With Boltzmann equation in r²SCAN+rVV10, we obtain for orthorhombic LaRhS3 (Pnma) a share of the lattice thermal conductivity that is tunnelling between modes at 300 K by the Boltzmann equation in r2SCAN of 2.21 %, a ratio of the best direction's lattice thermal conductivity to the worst's at 300 K by the Boltzmann equation in r2SCAN of 3.65, a lattice thermal conductivity in its worst direction at 300 K by the Boltzmann equation in r2SCAN of 3.40 W/(m K), a mean width of the phonons, as a share of their frequency, at 300 K by the Boltzmann equation in r2SCAN of 0.76 % and a mean lattice thermal conductivity in r2SCAN with dispersion forces at 300 K of 6.74 W/(m K).